First-principles data

An O atom (bonded to 1 Ga and 2 Zn at 1.86 to 2.06 Å) in amorphous InGaZnO4 (defect-free, quenched sample 4) was studied in DFT (r2SCAN) (remark: such values missed their lab check; a learned potential made the glass), where its ¹⁷O QCC (C_Q) equals 3.31 MHz and its asymmetry parameter of the nuclear quadrupole interaction equals 0.88.